| formula | symmetry | theory | X-ray linear dichroism (XLD) at the carbon K edge [Mb] | E<sub>CBM</sub> − E<sub>peak</sub> for the first C K-edge XANES peak (BSE) [eV] |
|---|---|---|---|---|
| ScAlCO | P6<sub>3</sub>mc | BSE on r2SCAN | 1.40 | -0.7 |